CsRbNa₂Ti₂O₆ (Amm2, orthorhombic), uniaxial strain ∥ [100]: +3.6% by MACE-MPA-0 (machine-learned potential) → volume 16.4 Å³ per atom
ε-dititanium nitride (P4₂/mnm, tetragonal), uniaxial strain ∥ [110]: -1.5% by r2SCAN meta-GGA → lattice constant a 4.905 Å, lattice constant c 3.032 Å, density 4.996 g/cm³, mean distance to the nearest neighbour 2.056 Å, shortest distance from Ti to its first shell of neighbours 2.042 Å, longest distance from Ti to its first shell of neighbours 2.081 Å; vs experimental value: unstrained Ti2N (P42/mnm): density = 4.913 g/cm³ (X-ray density); unstrained Ti2N (rutile, P42/mnm): a = 4.945, c = 3.034 Å
ferroelectric lithium metaniobate (R3c, rhombohedral), (112̄0) biaxial strain, ε = +0.5% by evGW@r²SCAN → calculated band gap 5.96 eV; vs experimental value: unstrained LiNbO3 (R3c): band gap = 4.19 eV (ultraviolet reflectivity)
SrSn₄Se₅ (Immm, orthorhombic) by OFR2 (remark: doubtful: it includes the strain energy of another functional's geometry) → formation energy -0.75 eV per atom
MgHg₂BeZn₂S₆ (Cm, monoclinic) by DFT (PBEsol) → volume 20.6 Å³ per atom
CsCu₃Se₂ (P3̄m1, trigonal) by vdW-DF3-opt2 → electron effective mass 0.63 electron masses
MgPbSn₂Te₄ (P2/m, monoclinic), (001) plane strained biaxially by +4.5%, remaining dimensions unchanged by r2SCAN meta-GGA → calculated band gap 0.33 eV
ScNi₄Zn (F4̄3m, cubic) by HSE06 hybrid DFT → formation energy -0.34 eV per atom